Pca2_1 Hf0.5Zr0.5O2(001) ferroelectric capacitor with Si-terminated MoSi2(001) electrodes under short-circuit boundary conditions, 8 cation planes thick, ordered alloy, tetragonal MoSi2 strained to fit the film, abrupt single-domain model, polarization counted from cubic fluorite; r²SCAN+rVV10 (remark: not checked against measurements); out-of-plane electric field E_z inside the film (negative if antiparallel to P) 3.9 MV/cm
SrVO3/t-BaTiO3 (P4mm)/SrVO3 (001) junction with SrO-terminated electrodes at zero bias (short circuit), t_FE = 17 cation layers, TiO2-terminated, cubic perovskite SrVO3 strained to the FE lattice, sharp interfaces, single domain; LDA on r²SCAN+rVV10 geometries (remark: not checked against measurements; sensitive to spin; carriers spilled into the film in r2SCAN+rVV10, so barriers and fields reflect a pinned band edge, not the interface); out-of-plane electric field E_z inside the film (negative if antiparallel to P) -1.6 MV/cm
short-circuited Ag/KNbO3/Ag heterostructure (tetragonal P4mm film, all layers (001)-oriented), 17 cation planes thick, ending in KO, fcc Ag strained to fit the film, abrupt single-domain model; PBEsol on r²SCAN+rVV10 geometries (remark: not checked against measurements; sensitive to the k-mesh; carriers spilled into the film in r2SCAN+rVV10, so barriers and fields reflect a pinned band edge, not the interface); out-of-plane electric field E_z inside the film (negative if antiparallel to P) -2.0 MV/cm
shorted metal-ferroelectric-metal structure of Pca2_1 Hf0.5Zr0.5O2(001) with Mo(110) as top and bottom electrodes, 8 cation planes thick, ordered alloy, bcc Mo strained to fit the film, abrupt single-domain model, polarization counted from cubic fluorite, with Nb in place of all the outermost cations and 1/2 O added for each outermost cation at its top interface, polarized away from the top interface; LDA on r²SCAN+rVV10 geometries (remark: not checked against measurements); out-of-plane electric field E_z inside the film (negative if antiparallel to P) -3.4 MV/cm
a shorted capacitor of tetragonal (P4mm) PbTiO3 (001) between SrO-ended SrRuO3(001) electrodes, 25 cation planes thick, ending in TiO2, cubic perovskite SrRuO3 strained to fit the film, abrupt single-domain model; r²SCAN+rVV10 (remark: not checked against measurements; sensitive to spin; carriers spilled into the film in r2SCAN+rVV10, so barriers and fields reflect a pinned band edge, not the interface); out-of-plane electric field E_z inside the film (negative if antiparallel to P) -4.2 MV/cm
a shorted capacitor of polar (Pca21) HfO2 (001) between Mo(110) electrodes, 6 cation planes thick, bcc Mo strained to fit the film, abrupt single-domain model, polarization counted from cubic fluorite; PBEsol on r²SCAN+rVV10 geometries (remark: not checked against measurements; the film is so thin that its interfaces distort its middle); out-of-plane electric field E_z inside the film (negative if antiparallel to P) 1.5 MV/cm
shorted metal-ferroelectric-metal structure of Pca2_1 Hf0.5Zr0.5O2(111) with Ru(0001) as top and bottom electrodes, 6 cation planes thick, ordered alloy, hcp Ru strained to fit the film, abrupt single-domain model, polarization counted from cubic fluorite, with Al in place of all the outermost cations and 1/2 O removed for each outermost cation at its top interface, polarized away from the top interface; LDA on r²SCAN+rVV10 geometries (remark: not checked against measurements); out-of-plane electric field E_z inside the film (negative if antiparallel to P) 0.3 MV/cm
wurtzite AlN(0001) capacitor with short-circuited Pt(111) electrodes, t_FE = 12 cation layers, Pt (FCC) strained to match the FE, single domain, abrupt metal/FE interfaces; PBEsol on r²SCAN+rVV10 geometries (remark: not checked against measurements; an electrode reconstructed); out-of-plane electric field E_z inside the film (negative if antiparallel to P) -0.2 MV/cm
short-circuited Ag/PbZr0.5Ti0.5O3/Ag heterostructure (tetragonal P4mm film, all layers (001)-oriented), 17 cation planes thick, ending in PbO, ordered alloy, fcc Ag strained to fit the film, single domain; r²SCAN+rVV10 (remark: not checked against measurements; an interface reacted); out-of-plane electric field E_z inside the film (negative if antiparallel to P) -0.9 MV/cm
(001)-oriented polar orthorhombic Hf0.5Zr0.5O2 (space group Pca2_1) between short-circuited hafnium-terminated HfN(111) electrodes, 8-cation-layer ordered-alloy film, NaCl-type HfN coherently strained to it, single domain, atomically abrupt interfaces, cubic fluorite as the polarization reference; r²SCAN+rVV10 (remark: not checked against measurements; the electrode is strained by up to 5.3%; the film became distorted at an interface); out-of-plane electric field E_z inside the film (negative if antiparallel to P) -1.9 MV/cm
a shorted capacitor of polar (Pca21) Hf0.5Zr0.5O2 (001) between NbN(001) electrodes, 8 cation planes thick, ordered alloy, rock-salt NbN strained to fit the film, abrupt single-domain model, polarization counted from cubic fluorite; RPBE on r²SCAN+rVV10 geometries (remark: not checked against measurements; the electrode is strained by up to 6.6%; the film became distorted at an interface); out-of-plane electric field E_z inside the film (negative if antiparallel to P) -4.0 MV/cm
shorted metal-ferroelectric-metal structure of Pca2_1 Hf0.5Zr0.5O2(001) with W(110) as top and bottom electrodes, 8 cation planes thick, ordered alloy, bcc W strained to fit the film, abrupt single-domain model, polarization counted from cubic fluorite, with 1/2 O added and 1/2 H added for each outermost cation at its top interface, polarized away from the top interface; PBEsol on r²SCAN+rVV10 geometries (remark: not checked against measurements); out-of-plane electric field E_z inside the film (negative if antiparallel to P) 1.1 MV/cm